Q: What does r2SCAN on HSE06 geometries give for the V_O–C_O center in sapphire (Al₂O₃) (charge +1, spin 1/2, about C1 symmetry, nucleus: Al with 5 O at 1.88 to 2.02 Å and 1 C at 1.99 Å, 1.99 Å from the atom with the most spin) (remark: the isotropic part lacks core polarization)?
A: The ²⁷Al isotropic hyperfine coupling constant is 32.6 MHz and the b(²⁷Al) = (A∥ − A_iso)/2 is 5.58 MHz.

Q: What does r2SCAN on HSE06 geometries give for a P_Al center in wurtzite AlN (charge -1, spin 1/2, about Cs symmetry, nucleus: Al with 4 N at 1.87 to 1.90 Å, 5.81 Å from the atom with the most spin, mean of 2 alike) (remark: this charge is never the stable one; rough, as it's sensitive to the k-mesh; the isotropic part lacks core polarization)?
A: The ²⁷Al isotropic hyperfine coupling constant is 7.33 MHz and the b(²⁷Al) = (A∥ − A_iso)/2 is 0.25 MHz.